{"formula": "cubic RuTi", "sg": "Pm-3m, No. 221", "case": "La diffusion via vacancies, substituting for Ti, as a complex with a vacant Ti site", "xc": "RPBE on r2SCAN geometries", "remark": "not checked against measurements; an upper bound; activation energies built on it missed their lab check", "migration energy for three-dimensional diffusion [eV]": 2.64, "peak energy of the highest impurity–vacancy exchange step, measured from the most strongly bound impurity–vacancy pair [eV]": 0.70}
{"formula": "tetragonal ZrSiO4", "sg": "I4_1/amd, No. 141", "case": "complex of an O vacancy defect and an Y-on-Zr substitution, charge -1, atom: Y with 7 O at 2.23 to 2.39 Å, part of the defect", "xc": "r2SCAN ΔSCF", "remark": "such values missed their lab check, which had only other elements", "Y 3d core-level shift with respect to Y_Zr in the -1 charge state [eV]": 0.11, "Y 3d BE shift due to initial-state effects, relative to the Y-on-Zr defect at q = -1 [eV]": 0.35, "final-state screening term in ΔEB(Y 3d) relative to Y_Zr(q = -1) [eV]": -0.24}
{"formula": "amorphous Ga-Zn mixed oxide with a molar Ga-to-Zn ratio of 1:1", "case": "Zn atom (bonded to 4 O at 1.92 to 2.22 Å) (the higher in coupling of 2 such), defect-free quenched configuration #5", "xc": "r2SCAN meta-GGA", "remark": "such values missed their lab check; a learned potential made the glass", "C_Q(⁶⁷Zn) [MHz]": 29.4, "asymmetry parameter η of the electric field gradient tensor": 0.28}
{"formula": "α-cristobalite SiO2(101) with 4.9 single silanols per nm²", "case": "reaction O-SiH2(SiH3)* + NH3 → O-SiH2(NH2)* + SiH4 (co-reactant's ligand exchange; following O-H* + Si3H8 → O-SiH2(SiH3)* + SiH4; the grafted Si is bonded to one O of the surface), 1.63 nm² cell", "xc": "HSE06-D3(BJ)//r2SCAN+rVV10 with a ωB97M-V cluster correction", "remark": "r2SCAN+rVV10 missed its lab check on barriers; a higher saddle may lie on the way", "reaction barrier with respect to the adsorbed initial state [eV]": 1.64, "E(TS) − E(separated reactants) [eV]": 0.89, "Ea,rev (from adsorbed products) [eV]": 1.85}
{"formula": "Si-Ge bond breaking by F⁻(aq) in SiGe modeled as a SiH2(GeH3)-GeH3 cluster", "case": "2 additional explicit H₂O, etchant at 1 mol L⁻¹, associative reaction path", "xc": "DLPNO-CCSD(T)/CBS//B3LYP-D4 plus ωB97M-V/SMD solvation", "remark": "this method missed its lab check", "ΔGRC relative to isolated reactants (T = 25 °C) [kJ mol⁻¹]": 36.4, "G(TS1) − G(separated reactants) for Si–F formation at 25 °C [kJ mol⁻¹]": 59.9, "G(first intermediate, adduct) − G(separated reactants) at 25 °C [kJ mol⁻¹]": 30.0, "ΔG(IM2) relative to isolated reactants (bond cleaved, new group on central atom, T = 25 °C) [kJ mol⁻¹]": 58.8, "Gibbs free energy change ΔG from the free reactants to the 3rd intermediate (bond broken, central atom bearing a new group) at 25 °C [kJ mol⁻¹]": 58.4, "relative Gibbs energy of TS4 (hydrogen transfer, 25 °C, separated reactants taken as zero) [kJ mol⁻¹]": 72.2}
{"formula": "monoclinic InGaZnO4", "sg": "P2/m, No. 10", "case": "complex of antisite Zn on the Ga sublattice and a W-on-In substitution, Ga/Zn row-ordered, q = 0, S = 1, In site, 6 O neighbours at mean 2.19 Å, approximately Cs symmetry", "xc": "HSE06 hybrid DFT", "remark": "sensitive to the k-mesh", "net unpaired spin on all gallium atoms combined [electrons]": 0.00, "net unpaired spin on all indium atoms combined [electrons]": 0.07, "net unpaired spin on all oxygen atoms combined [electrons]": 0.38, "net unpaired spin on all tungsten atoms combined [electrons]": 1.53, "net unpaired spin on all zinc atoms combined [electrons]": 0.01}
{"formula": "aqueous Si–N bond cleavage in Si(NH2)2F-N(SiH3)2 (Si3N4 cluster model) by H2O with the assistance of NH3", "case": "3 additional explicit H₂O, etchant at 1 mol L⁻¹, associative reaction path", "xc": "ωB97M-V/C-PCM//B3LYP-D4", "remark": "this method missed its lab check", "Gibbs energy of the fifth transition state relative to the separated reactants (Si-O forms, 25 °C) [kJ/mol]": 58.2, "ΔG of the fifth intermediate (adduct) vs. separated reactants at 25 °C [kJ mol⁻¹]": -29.2, "ΔG(isolated reactants → adduct IM6) at 25 °C [kJ mol⁻¹]": 43.9, "G(TS7) − G(separated reactants), H transfer, 25 °C [kJ mol⁻¹]": 48.9, "ΔG(INT7) vs. separated reactants (adduct, 25 °C) [kJ mol⁻¹]": 37.2, "Gibbs energy of the eighth transition state relative to the separated reactants (Si-N breaks, 25 °C) [kJ/mol]": 40.5}
{"formula": "clean ZrN(100) surface after uptake of 1.2 F atoms/nm²", "case": "surface area of 0.84 nm² per cell", "xc": "r2SCAN+rVV10", "work function [eV]": 3.00, "ΔΦ relative to the unmodified surface [eV]": 0.71}